With RPBE on rescaled r²SCAN geometries, we obtain for the V_Si–O complex in CoSi$_2$ [#225] (O with 1 Si and 2 Co neighbors, incl. Si vacancy formation, μ_O from H$_2$O with H$_2$ as product, μ_Si from pure Si) (remark: not checked against measurements) an E$_{sol}$ (no ZPE) of 3.31 eV and a ZPE-corrected solution energy (ZPE from r2SCAN) of 3.10 eV. Calculations on the bimolecular gas-phase exchange RhCl(CO)$_2$ + SiF$_4$ → RhF(CO)$_2$ + SiClF$_3$ with ωB97M-V//ωB97X-D3(BJ) yield a quantum tunnelling correction factor at 100 °C from the Eckart model for the highest transition state of 1, a quantum tunnelling correction factor at 200 °C from the Eckart model for the highest transition state of 1, a quantum tunnelling correction factor at 300 °C from the Eckart model for the highest transition state of 1 and a quantum tunnelling correction factor at 400 °C from the Eckart model for the highest transition state of 1. Calculations on an O atom (bonded to 1 In and 3 Zn; 3.93 Å from the defect) at interstitial H (charge +1; as a hydroxyl; nearest metals Zn at 2.2 Å, Zn at 2.3 Å, Zn at 2.4 Å, Zn at 2.5 Å and Zn at 2.6 Å) in amorphous In-Zn-O with In:Zn = 1:5 with HSE06 on r²SCAN geometries (remark: such values missed their lab check; a learned potential made the glass) yield a ¹⁷O quadrupole coupling C_Q (eQV_zz/h) of 0.53 MHz. Calculations on a freestanding (001)-oriented monoclinic Hf$_{0.5}$Zr$_{0.5}$O$_2$ (P21/c) thin film with a thickness of 6 cation layers (Hf and Zr in alternate planes, 2×1 cell, bare, doped with 1 La for Hf and 1 interstitial H per 53 Å² cell, dopants in the second cation layer at the face with the lower vacuum level before doping) with one-shot HSE06 on r²SCAN+rVV10 orbitals and geometries (remark: the same calculation in r2SCAN+rVV10 missed its lab check; includes a move of the H to the surface) yield a La segregation energy with respect to the middle of the slab (negative values favour segregation) of -0.267 eV per La.